Calculated properties

When the point defect Pb_In in Sc4InSe6 [P2_1/m] (1 in 4) is calculated with r2SCAN+rVV10 (remark: doubtful: it includes the strain energy of another functional's geometry), the substitution energy E_sub is -0.2 eV.
When the point defect Bi_Te in a sheet of Pt3TeSe5 (1 in 4) is calculated with PET-OMat-S (machine-learned potential), the substitution energy E_sub is 0.6 eV.
We ran r2SCAN+rVV10 on the point defect Sc_Ta in TaRhCo4 [F-43m] (1 in 4) and found that its substitution energy E_sub is -0.3 eV.
We ran HSE06+D3(BJ) on the point defect Pb_Sn (next to 3 S and 3 Se) in NbSn4S8Se2 [P-3m1] (1 in 16) (remark: doubtful: it includes the strain energy of another functional's geometry) and found that its substitution energy E_sub is 1.6 eV.
When the point defect Hg_Al in MgAg6Al [P4/mmm] (1 in 4) is calculated with PET-OMat-S (machine-learned potential), the substitution energy E_sub is 0.4 eV.
When Sr substituting for La in CaLa2Cu3 [P4/mmm] (1 in 8) is calculated with MACE-MPA-0 (machine-learned potential), the substitution energy E_sub is 0.4 eV.
We ran PBEsol on the point defect Mo_Sc in ScZrS [P4/nmm] (1 in 8) (remark: doubtful: the cell isn't fully relaxed) and found that its substitution energy E_sub is 3.0 eV.
We ran PBEsol on Mn-site vanadium in TiMnO4 [I-4m2] (1 in 5) and found that its substitution energy E_sub is -2.4 eV.